We ran r2SCAN+rVV10 on the fluorinated (110) surface of rutile GeO₂ bearing 5.6 terminal and 5.6 bridging F atoms per nm², following uptake of 3.7 HF molecules per nm² (1.07 nm² supercell) (remark: a rebuilt layer, which a real surface needn't reach; sensitive to the slab's thickness) and found that its valence band maximum of the slab's upper half relative to vacuum is -9.40 eV and its LUMO level of the upper half of the slab relative to vacuum is -6.56 eV.

When restructured low-cristobalite SiO₂(101) carrying NH₂, after uptake of 4.9 HF nm⁻² (1.63 nm² supercell) is calculated with HSE06//r2SCAN+rVV10 (remark: the surface is metastable, as it has a lower form), the valence band maximum of the slab's upper half relative to vacuum is -7.02 eV and the LUMO level of the upper half of the slab relative to vacuum is -0.64 eV.

When diamond(100)-(2×1), with one H on each dimer atom, after adsorbing 7.9 O per nm² (1.01 nm² supercell) is calculated with HSE06//r2SCAN+rVV10 (remark: r2SCAN+rVV10 missed its lab check on level shifts), the valence band maximum of the slab's upper half relative to vacuum is -5.85 eV and the LUMO level of the upper half of the slab relative to vacuum is -0.59 eV.

We ran HSE06//r2SCAN+rVV10 on initially bare tetragonal SrTiO3(001), TiO2-ended, after replacing 5.0 O per nm² by S (1.21 nm² cell) (remark: a rebuilt layer, which a real surface needn't reach) and found that its valence band maximum of the slab's upper half relative to vacuum is -6.94 eV and its LUMO level of the upper half of the slab relative to vacuum is -4.22 eV.